Simulation summary

With rVV10, we obtain for monoclinic S5Se3Sn3Ta in Pm, monoclinic a density of states within about 0.4 eV of the Fermi energy of 0.204 states/eV per atom.
With HISS, we obtain for triclinic KO4Se in P-1, triclinic a calculated minimum direct band gap of 7.112 eV.